DFT results

CoAuBi3 [P21/m], +2% (001) biaxial strain, out-of-plane dimension fixed; optB88-vdW; mean density of states in a window of roughly ±0.2 eV centred on EF: 0.635 states/eV per atom
L12 CrNi3, ε = +2% along [001], all other strain components zero; MS-PBEl; mean density of states in a window of roughly ±0.2 eV centred on EF: 0.965 states/eV per atom; Fermi-surface average of vF: 2.109 10⁵ m/s; spin polarization near the Fermi level: 76.51 %; largest local spin magnetic moment μ_spin: 2.665 μ_B; E_strain: 3.247 meV per atom; σ (uniaxial, tension positive): 5.283 GPa
Ta3Mo [Fm-3m]; DFT (r2SCAN); mean density of states in a window of roughly ±0.2 eV centred on EF: 1.039 states/eV per atom; Fermi-surface average of vF: 6.157 10⁵ m/s; direction-averaged ωp: 8.367 eV; direction-averaged ρλ: 4.987 10⁻¹⁶ Ω m²
CoPdAu2In [P3m1]; WC (remark: not the ground state); mean density of states in a window of roughly ±0.2 eV centred on EF: 0.981 states/eV per atom; spin polarization near the Fermi level: -62.96 %; largest local spin magnetic moment μ_spin: 1.914 μ_B
La4IrIn3 [Pmm2]; DFT-LDA; mean density of states in a window of roughly ±0.2 eV centred on EF: 1.074 states/eV per atom
ordered Sn1.5Si1.5Pb [Amm2], pressure: 1 GPa; r2SCAN+rVV10+SOC; mean density of states in a window of roughly ±0.2 eV centred on EF: 0.096 states/eV per atom
V4Cr2N3 [C2]; DFT (PBEsol); mean density of states in a window of roughly ±0.2 eV centred on EF: 0.842 states/eV per atom; arithmetic mean of the Voigt and Reuss shear moduli: 154.3 GPa; modulus of elasticity (Hill average): 394.9 GPa; νH: 0.280; polycrystalline longitudinal elastic wave velocity vl: 8.790 km s⁻¹; vt (polycrystal): 4.858 km s⁻¹
ZrVNbN3 [P3m1], constrained to the ZrTiNbN3 lattice; vdW-DF3-opt1; mean density of states in a window of roughly ±0.2 eV centred on EF: 0.618 states/eV per atom